Calculated properties

decomposition of AlI3* to AlI2* + I* over Al/Co-terminated CoAl(110) in the presence of coadsorbed PF3 (3.3 nm⁻²), 0.91 nm² cell by rev-vdW-DF2 (remark: the layer rearranges into a higher form than its reference, and a lower one may exist) => aluminum-iodine distance in the activated complex (bond being broken) 3.74 angstrom, ν_imag of the transition state (magnitude, slab frozen) 33 1/cm, Bader charge on the adsorbate in the transition state (net) 0.28 e, ΔE_ZPE‡ for the forward reaction -0.01 eV